Calculated properties

gaseous YCl2(NCO), name: dichloro(isocyanato)yttrium by ωB97X-D3(BJ) => Hirshfeld charge q(Y) 0.97 e, Hirshfeld partial charge on each chlorine atom -0.30 e, Hirshfeld charge on the isocyanato ligand -0.38 e
gaseous Y(SMe)3, name: tris(methanethiolato)yttrium by ωB97X-D3(BJ) => Hirshfeld charge q(Y) 0.68 e, Hirshfeld charge on each methanethiolato ligand -0.23 e
gaseous YH3⁺, doublet, rearranged, cation of: yttrium trihydride by ωB97X-D3(BJ) => Hirshfeld charge q(Y) 1.09 e, least positive hydrogen partial atomic charge (Hirshfeld) -0.20 e, most positive stockholder (Hirshfeld) charge of any H atom 0.05 e, Hirshfeld spin population ρ_spin(Y) 0.88, lowest spin population on an individual hydrogen atom from Hirshfeld analysis 0.00, maximum Hirshfeld spin population on a single H atom 0.06
gaseous YI3⁺, doublet, cation of: yttrium triiodide by ωB97X-D3(BJ) => Hirshfeld charge q(Y) 0.84 e, least positive iodine partial atomic charge (Hirshfeld) -0.07 e, most positive stockholder (Hirshfeld) charge of any I atom 0.11 e, Hirshfeld spin population ρ_spin(Y) 0.01, lowest spin population on an individual iodine atom from Hirshfeld analysis 0.00, maximum Hirshfeld spin population on a single I atom 0.49